First-principles data

Within HSE06, the (110) surface of Ir3PtGa4 [P4/mmm] (4.1 Å film) (remark: doubtful: it includes the strain energy of another functional's geometry) is found to have a surface energy of 1.87 J/m2.
A (100)-oriented surface of VPd<sub>7</sub> [I4/mmm, tetragonal] (9.7 Å film) was studied in r²SCAN+rVV10 (remark: doubtful: it includes the strain energy of another functional's geometry), where its surface energy equals 2.13 J/m2.
Within PBEsol, the (010) surface of Y2ScGaN4 [C2/m] (8.1 Å film) is found to have a surface energy of 2.29 J/m2.
Within r2SCAN, a (11-20)-oriented surface of BaMgCu<sub>2</sub> [R-3m, rhombohedral] (4.5 Å film) is found to have a surface energy of 0.67 J/m2.
Within PBEsol, the (010) surface of Au2ZnAl2 [Pmmn] (6.5 Å film) is found to have a surface energy of 1.14 J/m2.
A (11-20)-oriented surface of AgAuPdSn [P3m1, trigonal] (6.2 Å film) was studied in PBEsol, where its surface energy equals 0.83 J/m2.
A (100)-oriented surface of In<sub>4</sub>SbTe<sub>3</sub> [I4/mmm, tetragonal] (6.1 Å film) was studied in HSE06 (remark: doubtful: it includes the strain energy of another functional's geometry), where its surface energy equals 0.13 J/m2.
A (100)-oriented surface of YbMgGe [Pnma, orthorhombic] (14.4 Å film) was studied in r2SCAN, where its surface energy equals 1.02 J/m2.
Within r2SCAN, a (10-10)-oriented surface of Hf<sub>6</sub>CuTe<sub>2</sub> [P-62m, hexagonal] (19.5 Å film) is found to have a surface energy of 1.36 J/m2.
A (110)-oriented surface of Fe<sub>2</sub>CoPd<sub>3</sub> [P4/mmm, tetragonal] (7.5 Å film) was studied in HSE12s (remark: doubtful: it includes the strain energy of another functional's geometry), where its surface energy equals 1.34 J/m2.
A (110)-oriented surface of Cu<sub>3</sub>AsTe<sub>4</sub> [Pmn2<sub>1</sub>, orthorhombic] (10.9 Å film) was studied in r²SCAN+SOC (remark: doubtful: it includes the strain energy of another functional's geometry), where its surface energy equals 0.29 J/m2.
The (10-10) surface of MoBiF6 [R-3] (4.9 Å film) was studied in HISS (remark: doubtful: it includes the strain energy of another functional's geometry), where its surface energy equals 0.28 J/m2.
The (11-20) surface of Ga4NP2Sb [P3m1] (7.6 Å film) was studied in PBEsol, where its surface energy equals 0.24 J/m2.
A (100)-oriented surface of SrAg<sub>5</sub>Se<sub>4</sub> [Immm, orthorhombic] (4.2 Å film) was studied in PBEsol, where its surface energy equals 0.33 J/m2.
Within r2SCAN, the (100) surface of MgPd5Zn2 [I4/mmm] (6.1 Å film) is found to have a surface energy of 1.51 J/m2.
Within PBEsol, a (11-20)-oriented surface of Cd<sub>3</sub>ZnSTe<sub>3</sub> [R3m, rhombohedral] (6.6 Å film) is found to have a surface energy of 0.29 J/m2.